First-principles data

wurtzite-type GaN with boron substituted on 4.17% of the cation sites ((0001)-oriented film at -3% biaxial strain, single Ga46B2N48 special quasirandom structure, monodomain) was studied in r2SCAN meta-GGA (remark: not checked against measurements), where its C11 equals 426 GPa, its C12 equals 182 GPa, its C13 equals 111 GPa, its C33 equals 473 GPa and its C44 equals 95 GPa.
Within rev-vdW-DF2//r2SCAN+rVV10, GeH4 on amorphous InGaZnO4 with 6.9 OH/nm² (molecular adsorption, coverage 0.86 nm⁻²) (remark: not checked against measurements; one small patch, and a learned potential made the glass; the surface is metastable, as it has a lower form) is found to have an adsorption energy (negative if bound) of -0.30 eV.
Within r2SCAN meta-GGA, antipolar orthorhombic (Pbca) ZrO2 with Ce on 6.25% of the cation sites (clamped to the polar phase's (111) plane at -3% biaxial strain, in its own lowest orientation, one quasi-random Zr30Ce2O64 cell) (remark: not checked against measurements) is found to have an energy relative to the polar orthorhombic Pca2_1 film of -8.9 meV per formula unit.
Within RPBE on PBEsol geometries, Ga on W's site at the 1/2⟨111⟩ edge dislocation in cubic tungsten in Im-3m, #229 (Burgers vector b = 1/2⟨111⟩, ξ = ⟨112⟩, glide on (110), linear defect density of 1 per 7.7 Å) (remark: the same calculation in r2SCAN missed its lab check) is found to have a segregation energy to the dislocation, sign chosen so that positive means attraction of 0.97 eV.
W(CO)6 adsorbed on Ru(0001)-(2×2)-O with 0.25 ML O in hcp hollows (molecular adsorption, coverage 0.99 nm⁻²) was studied in vdW-DF2 (remark: at best metastable, as a reacted form is lower in r2SCAN+rVV10), where its shortest adsorbate–surface W–Ru distance equals 2.98 Å.
the gas-phase dissociation Me2S2 → CH3SS + CH3 (parent molecule: dimethyl disulfide) was studied in r2SCAN-D4//ωB97X-D3(BJ) (remark: not checked against measurements), where its 0 K bond dissociation energy equals 2.17 eV.
Within r2SCAN ΔSCF on r2SCAN+rVV10 geometries, a Cl atom (in ClMoO2; bonded to Mo) of the adsorbed product of the step O-H* + MoO2Cl2 → O-MoO2Cl* + HCl on 4H-SiC(0001), with one OH on each top Si atom (coverage 1.02 per nm²) (remark: not checked against measurements; an idealized termination; the product may have lower forms) is found to have a Cl 2p3/2 binding energy shift relative to Cl bonded to Mo in gas-phase MoO2Cl2 of -3.21 eV, an initial-state component of the Cl 2p3/2 binding energy shift with respect to Cl bound to Mo in gaseous MoO2Cl2 of -2.01 eV and a final-state effect on the Cl 2p3/2 core-electron binding energy shift from Cl bonded to Mo in gaseous MoO2Cl2 of -1.20 eV.
The reaction H2 → H* + H* on bare (111) face of copper (at a gas pressure of 10 Pa, in a 0.88 nm² simulation cell) was studied in transition-state theory on rev-vdW-DF2//r2SCAN+rVV10 (remark: r2SCAN+rVV10 missed its lab check on barriers; assumes that the H is carried off), where its log10 of the net rate per site in s⁻¹ at 150 °C, ignoring competing reactions equals -2.7, its log10 of the net rate per site in s⁻¹ at 250 °C, ignoring competing reactions equals -1.6, its log10 of the net rate per site in s⁻¹ at 350 °C, ignoring competing reactions equals -0.8 and its log10 of the net rate per site in s⁻¹ at 450 °C, ignoring competing reactions equals -0.2.
the reaction SiCl2CH3* → CH3* + SiCl2* on Si-terminated tetragonal MoSi2(112) was studied in harmonic transition-state theory on rev-vdW-DF2 (remark: this method missed its lab check on barriers; only an estimate, as no saddle converged), where its lg(k_fwd/s⁻¹) at 200 °C equals 2.0, its lg(k_fwd/s⁻¹) at 300 °C equals 3.8, its lg(k_fwd/s⁻¹) at 400 °C equals 5.0 and its lg(k_rev/s⁻¹) at 300 °C, site-normalised, unit coverages equals 2.6.
A Ga atom (bonded to 4 O; 2.89 Å from the defect) at interstitial H (charge +1; as a hydroxyl; nearest metals Ga at 2.3 Å, Zn at 2.7 Å, In at 2.7 Å, Ga at 2.9 Å and In at 2.9 Å) in amorphous oxide with a metal composition of In:Ga:Zn = 1:3:2 was studied in r2SCAN meta-GGA (remark: not checked against measurements; a learned potential made the glass; without the cell's charged background, about 0.2 eV higher per unit of positive charge; with the core hole its sign may differ), where its Ga 1s binding energy shift in the initial-state approximation, relative to the Ga mean in the pristine film equals 0.03 eV and its initial-state Ga 1s core-level shift (CLS) from the same atom's binding energy in the pristine structure equals 0.01 eV.
Within ωB97M-V//ωB97X-D3(BJ), the dissociation of gaseous AlF2Cl⁺ into AlFCl and F⁺ (remark: not checked against measurements) is found to have a ΔE_diss(0 K) of 11.86 eV.
the gas-phase reaction WF3Cl3 → WF3Cl2 + Cl was studied in a collision-limit estimate on ωB97M-V//PBE0-D3(BJ) (remark: not checked against measurements), where its upper-bound log10 k(p→∞) at 200 °C, with k in s⁻¹ equals -8.7, its upper-bound log10 k(p→∞) at 300 °C, with k in s⁻¹ equals -4.2 and its upper-bound log10 k(p→∞) at 400 °C, with k in s⁻¹ equals -0.9.